Computed values

Crystal	System	Method	Remark	Result
adsorbate-free Mo(110)	reaction SiCl4 → SiCl3* + Cl* (dissociative adsorption), 1.12 nm² surface cell	r²SCAN+rVV10	-	net charge of the reacting Mo atom from Bader analysis of the transition state 0.07 e; net charge of the reacting Si atom from Bader analysis of the transition state 2.88 e; net charge of the reacting Cl atom from Bader analysis of the transition state -0.79 e
hydroxylated (101) surface of α-cristobalite SiO2, 4.9 OH nm⁻², all single silanols	reaction O-Mo(NMe2)3* → O-MoH(NMe2)2* + MeN=CH2 (β-hydride elimination; following O-H* + Mo(NMe2)4 → O-Mo(NMe2)3* + HNMe2; the grafted Mo is bonded to one O of the surface), 1.63 nm² surface cell	r²SCAN+rVV10	-	net charge of the reacting Mo atom from Bader analysis of the transition state 1.97 e; net charge of the reacting N atom from Bader analysis of the transition state -1.21 e; net charge of the reacting C atom from Bader analysis of the transition state 0.33 e; net charge of the reacting H atom from Bader analysis of the transition state -0.10 e
bare W(110)	reaction MoO2Cl2 → MoO2Cl* + Cl* at a full inhibitor layer of 3-hexyne (bound by hexyne → C6H9* + ½ H2; 3.4 per nm²), less one molecule per cell,, 1.48 nm² cell	r²SCAN+rVV10	an unconfirmed saddle	q_B(reacting Mo, TS) from Bader charge analysis 1.44 e; q_B(reacting Cl, TS) from Bader charge analysis -0.61 e
bare platinum(111)	reaction MoO2Cl2 → MoO2Cl* + Cl* at a full inhibitor layer of aniline (bound by aniline → aniline*; 1.8 per nm²), 1.67 nm² supercell	r²SCAN+rVV10	an unconfirmed saddle	q_B(reacting Mo, TS) from Bader charge analysis 2.25 e; q_B(reacting Cl, TS) from Bader charge analysis -0.51 e